First-principles data

| Formula | Symmetry | Case | Method | Result |
|---|---|---|---|---|
| SrMgPtGa2 intermetallic | Imm2, no. 44 | (100)-oriented surface, 6.5 Å film | r2SCAN | average nearest-neighbor distance ⟨dNN⟩ 2.657 Å; film thickness measured between the outermost atomic centers 4.406 Å; shortest interatomic distance d_min 2.445 Å |
| La2YIn3Te6 (lanthanum yttrium indium telluride) | C2/m, no. 12 | (010)-oriented surface, 20.0 Å film | HSE06 | average nearest-neighbor distance ⟨dNN⟩ 3.183 Å; film thickness measured between the outermost atomic centers 18.08 Å; shortest interatomic distance d_min 3.063 Å |
| HfZr2Cu intermetallic | P4/mmm, no. 123 | (110)-oriented surface, 4.4 Å film | r2SCAN | average nearest-neighbor distance ⟨dNN⟩ 2.674 Å; film thickness measured between the outermost atomic centers 2.172 Å; shortest interatomic distance d_min 2.595 Å |
| Pt5Ag | Cmmm | (010) surface, 11.8 Å film | r2SCAN | average nearest-neighbor distance ⟨dNN⟩ 2.766 Å; film thickness measured between the outermost atomic centers 9.891 Å; shortest interatomic distance d_min 2.753 Å |
| PuRh3 intermetallic | Pm-3m, no. 221 | (111)-oriented surface, 9.1 Å film | r2SCAN | average nearest-neighbor distance ⟨dNN⟩ 2.729 Å; film thickness measured between the outermost atomic centers 7.197 Å; shortest interatomic distance d_min 2.693 Å |
| BeTlCl3 | C2/m | (110) surface, 13.6 Å film | HSE06 | average nearest-neighbor distance ⟨dNN⟩ 2.236 Å; film thickness measured between the outermost atomic centers 12.29 Å; shortest interatomic distance d_min 1.945 Å |
| Ba2LuWO6 (barium lutetium tungsten oxide) | Fm-3m, no. 225 | (110)-oriented surface, 5.9 Å film | r2SCAN | average nearest-neighbor distance ⟨dNN⟩ 2.073 Å; film thickness measured between the outermost atomic centers 5.047 Å; shortest interatomic distance d_min 1.785 Å |
| TiV3 intermetallic | Cmcm, no. 63 | (001)-oriented surface, 10.5 Å film | r2SCAN | average nearest-neighbor distance ⟨dNN⟩ 2.453 Å; film thickness measured between the outermost atomic centers 8.475 Å; shortest interatomic distance d_min 2.357 Å |
| IrRh2 intermetallic | I41/amd, no. 141 | (001)-oriented surface, 11.4 Å film | r2SCAN | average nearest-neighbor distance ⟨dNN⟩ 2.649 Å; film thickness measured between the outermost atomic centers 9.413 Å; shortest interatomic distance d_min 2.619 Å |
| Au3Cu intermetallic | - | (0001) film, about 12 Å thick ({0001} on the underlying hexagonal axes), with Ag for the outermost Au | PBEsol | average nearest-neighbor distance ⟨dNN⟩ 2.728 Å; thickness excluding van der Waals radii 9.404 Å; nearest-neighbor distance between a substituted site and the rest of the film 2.794 Å |
| RuCu2Al6 | P-3m1 | (10-11) surface, 9.9 Å film | r2SCAN | average nearest-neighbor distance ⟨dNN⟩ 2.439 Å; film thickness measured between the outermost atomic centers 9.047 Å; shortest interatomic distance d_min 2.376 Å |
| SrCuTaS4 (strontium copper tantalum sulfide) | P21/m, no. 11 | (110)-oriented surface, 9.2 Å film | r2SCAN | average nearest-neighbor distance ⟨dNN⟩ 2.319 Å; film thickness measured between the outermost atomic centers 7.780 Å; shortest interatomic distance d_min 2.188 Å |
| Zn2InAl2 intermetallic | - | (100) film, about 10 Å thick (on the ordered crystal's own axes), with Mg for the outermost In | PBEsol | average nearest-neighbor distance ⟨dNN⟩ 2.595 Å; thickness excluding van der Waals radii 8.081 Å; nearest-neighbor distance between a substituted site and the rest of the film 2.817 Å |
| BaPdCuSi (barium palladium copper silicide) | R3m, no. 160 | (11-20)-oriented surface, 4.2 Å film | r2SCAN | average nearest-neighbor distance ⟨dNN⟩ 2.557 Å; film thickness measured between the outermost atomic centers 2.392 Å; shortest interatomic distance d_min 2.290 Å |
| CsAgSnCl6 | P312 | (11-20) surface, 10.2 Å film | PBEsol | average nearest-neighbor distance ⟨dNN⟩ 2.502 Å; film thickness measured between the outermost atomic centers 10.50 Å; shortest interatomic distance d_min 2.322 Å |
| Nb5W4Mo | P4/mmm | (101) surface, 9.4 Å film | r2SCAN | average nearest-neighbor distance ⟨dNN⟩ 2.686 Å; film thickness measured between the outermost atomic centers 8.536 Å; shortest interatomic distance d_min 2.563 Å |
| Ti5Ru6Al intermetallic | Immm, no. 71 | (001)-oriented surface, 19.3 Å film | r2SCAN | average nearest-neighbor distance ⟨dNN⟩ 2.589 Å; film thickness measured between the outermost atomic centers 17.27 Å; shortest interatomic distance d_min 2.524 Å |
| V3Mo2Ru intermetallic | P4/mmm, no. 123 | (110)-oriented surface, 8.5 Å film | r2SCAN | average nearest-neighbor distance ⟨dNN⟩ 2.542 Å; film thickness measured between the outermost atomic centers 6.452 Å; shortest interatomic distance d_min 2.446 Å |
| (10-10)-oriented MgSSeZn surface | P63mc, no. 186 | 10.4 Å film | HSE06 | average nearest-neighbor distance ⟨dNN⟩ 2.359 Å; film thickness measured between the outermost atomic centers 9.666 Å; shortest interatomic distance d_min 2.180 Å |
| (001)-oriented scheelite-type neodymium(III) arsenate surface | - | 8.6 Å film | PBEsol | average nearest-neighbor distance ⟨dNN⟩ 1.820 Å; film thickness measured between the outermost atomic centers 7.489 Å; shortest interatomic distance d_min 1.691 Å |
| MoPt4 intermetallic | I4/m, no. 87 | (100)-oriented surface, 15.5 Å film | r2SCAN | average nearest-neighbor distance ⟨dNN⟩ 2.690 Å; film thickness measured between the outermost atomic centers 14.68 Å; shortest interatomic distance d_min 2.632 Å |
| AlGa2N3 | Cmc21 | (100) surface, 4.7 Å film | r2SCAN | average nearest-neighbor distance ⟨dNN⟩ 1.855 Å; film thickness measured between the outermost atomic centers 3.108 Å; shortest interatomic distance d_min 1.844 Å |
| ScWO4 (scandium tungsten oxide) | Cmmm, no. 65 | (010)-oriented surface, 10.4 Å film | r2SCAN | average nearest-neighbor distance ⟨dNN⟩ 1.965 Å; film thickness measured between the outermost atomic centers 9.548 Å; shortest interatomic distance d_min 1.912 Å |
| InAl3Sb4 | Cm | (010) surface, 4.4 Å film | HSE06 | average nearest-neighbor distance ⟨dNN⟩ 2.640 Å; film thickness measured between the outermost atomic centers 2.905 Å; shortest interatomic distance d_min 2.612 Å |
| MgScGa | P63/mmc | (10-10) surface, 8.2 Å film | r2SCAN | average nearest-neighbor distance ⟨dNN⟩ 2.803 Å; film thickness measured between the outermost atomic centers 6.970 Å; shortest interatomic distance d_min 2.747 Å |
| Y3Ru2Ge4 (yttrium ruthenium germanide) | C2/m, no. 12 | (010)-oriented surface, 4.3 Å film | r2SCAN | average nearest-neighbor distance ⟨dNN⟩ 2.539 Å; film thickness measured between the outermost atomic centers 2.520 Å; shortest interatomic distance d_min 2.386 Å |
| (11-20)-oriented AsCaMg2Sb surface | P3m1, no. 156 | 9.0 Å film | HSE06 | average nearest-neighbor distance ⟨dNN⟩ 2.741 Å; film thickness measured between the outermost atomic centers 7.384 Å; shortest interatomic distance d_min 2.613 Å |
| Pd2Au6Al intermetallic | C2/m, no. 12 | (100)-oriented surface, 7.0 Å film | r2SCAN | average nearest-neighbor distance ⟨dNN⟩ 2.661 Å; film thickness measured between the outermost atomic centers 5.420 Å; shortest interatomic distance d_min 2.542 Å |
| La3Ni2Si3 (lanthanum nickel silicide) | Cmcm, no. 63 | (001)-oriented surface, 7.6 Å film | r2SCAN | average nearest-neighbor distance ⟨dNN⟩ 2.611 Å; film thickness measured between the outermost atomic centers 5.752 Å; shortest interatomic distance d_min 2.348 Å |
| Ti3GaO (titanium gallium oxide) | Cmcm, no. 63 | (110)-oriented surface, 8.9 Å film | r2SCAN | average nearest-neighbor distance ⟨dNN⟩ 2.150 Å; film thickness measured between the outermost atomic centers 7.770 Å; shortest interatomic distance d_min 1.953 Å |
| Ba2CoN2 | C2/m | (010) surface, 5.6 Å film | PBEsol | average nearest-neighbor distance ⟨dNN⟩ 2.085 Å; film thickness measured between the outermost atomic centers 3.080 Å; shortest interatomic distance d_min 1.775 Å |
| NbSSe3W | Pmn21, no. 31 | sheet, 1 layer | r²SCAN+D3(BJ) | average nearest-neighbor distance ⟨dNN⟩ 2.477 Å; thickness excluding van der Waals radii 3.371 Å; lattice parameter a 3.362 Å; unit-cell parameter b 5.817 Å |